Calculated properties

Crystal; Symmetry; Case; Functional; Remark; Result
Sc4PdGa3; Pmm2; neutral V_Sc (next to 3 Ga and 4 Pd), simulation box of 32 atoms; hybrid DFT (HSE06); -; density of states N(E) averaged over approximately EF ± 0.4 eV 0.540 states/eV per atom
Ca2Cu4GeAs3; C222; -; hybrid DFT (HSE06); -; density of states N(E) averaged over approximately EF ± 0.4 eV 0.212 states/eV per atom
BaLaFeBiO6; Cm; neutral H_i, simulation box of 30 atoms; DFT (r2SCAN); -; "density of states N(E) averaged over approximately EF ± 0.4 eV 0.066 states/eV per atom; spin polarization around the Fermi energy 74.80 %; total magnetic moment per cell 13 μ_B; largest single-site spin moment (m_max) 3.824 μ_B"
Ca2Ag5Zn2; P4/mmm; -; DFT (LDA); -; density of states N(E) averaged over approximately EF ± 0.4 eV 0.392 states/eV per atom
ordered LaSe0.25S0.75; Pm-3m; -; DFT (LDA); -; density of states N(E) averaged over approximately EF ± 0.4 eV 0.556 states/eV per atom
Nb4VSi3; C2/c; -; hybrid DFT (HSE06); -; density of states N(E) averaged over approximately EF ± 0.4 eV 0.427 states/eV per atom
Pd6SiSb2; P31m; -; DFT (r2SCAN); -; density of states N(E) averaged over approximately EF ± 0.4 eV 0.339 states/eV per atom
La2Ag2Al3; C2/m; -; DFT (PBEsol); -; density of states N(E) averaged over approximately EF ± 0.4 eV 0.644 states/eV per atom
Pt3Cu2In; C2/m; Ni substituting for Pt (next to 6 Cu, 2 In and 4 Pt), 1 in 18; DFT (PBEsol); -; density of states N(E) averaged over approximately EF ± 0.4 eV 0.448 states/eV per atom
La2CuIn7; P4mm; neutral In vacancy (site 2 of 5), 30-atom cell; DFT (PBEsol); -; density of states N(E) averaged over approximately EF ± 0.4 eV 0.411 states/eV per atom
FeCo2Ga; Fm-3m; Hf substituting for Ga, 12.5% Hf; DFT (PBEsol); -; "density of states N(E) averaged over approximately EF ± 0.4 eV 0.554 states/eV per atom; spin polarization around the Fermi energy -19.90 %; total magnetic moment per cell 40.52 μ_B; largest single-site spin moment (m_max) 2.781 μ_B"
Ag2Al3; P-3m1; -; r²SCAN+SOC; -; density of states N(E) averaged over approximately EF ± 0.4 eV 0.280 states/eV per atom
Ca2Nb3O8; C2/m; -; r²SCAN+rVV10; doubtful: a missing or small moment may come from starting with too little spin, or none; density of states N(E) averaged over approximately EF ± 0.4 eV 0.274 states/eV per atom
CuAl2-type AgIn2; -; Hf_In, on 1 of 16 sublattice sites; optB88-vdW; -; density of states N(E) averaged over approximately EF ± 0.4 eV 0.443 states/eV per atom
TiAl3N4; I4/mmm; -; rev-vdW-DF2; -; density of states N(E) averaged over approximately EF ± 0.4 eV 0.278 states/eV per atom
Ta2W2S3Se5; P3m1; neutral Se_S (site 2 of 3), simulation box of 36 atoms; DFT (r2SCAN); -; density of states N(E) averaged over approximately EF ± 0.4 eV 0.327 states/eV per atom
Pd5Ag2Bi; C2/m; -; DFT (PBEsol); -; density of states N(E) averaged over approximately EF ± 0.4 eV 0.442 states/eV per atom
CaMo6S8; R-3; -; hybrid DFT (HSE06); -; density of states N(E) averaged over approximately EF ± 0.4 eV 0.385 states/eV per atom
dizirconium silicide (Zr2Si); P31m; Ga_Si (site 1 of 2), on 1 of 9 sublattice sites; DFT (r2SCAN); -; density of states N(E) averaged over approximately EF ± 0.4 eV 0.781 states/eV per atom
VTa4NbC6; P3m1; Ti_V, on 1 of 4 sublattice sites; AM05; -; density of states N(E) averaged over approximately EF ± 0.4 eV 0.343 states/eV per atom
Rb4KNaAs2; P-6m2; -; DFT (PBEsol); -; density of states N(E) averaged over approximately EF ± 0.4 eV 0.588 states/eV per atom
La6RhSb2; P31m; Bi_Sb, on 1 of 6 sublattice sites; DFT (PBEsol); -; density of states N(E) averaged over approximately EF ± 0.4 eV 1.177 states/eV per atom
La2AuGe; P4/mmm; In_Au, on 1 of 8 sublattice sites; hybrid DFT (HSE06); doubtful: it relaxed to a cell whose proportions differ from the given one's by over 8%; density of states N(E) averaged over approximately EF ± 0.4 eV 0.654 states/eV per atom
Ir4CuAuZn6; C2/m; -; vdW-DF-C09; -; "density of states N(E) averaged over approximately EF ± 0.4 eV 0.256 states/eV per atom; ΔE_mix vs. Cmmm Ir2AuZn3 and Cmmm Ir2CuZn3 5.287 meV per atom"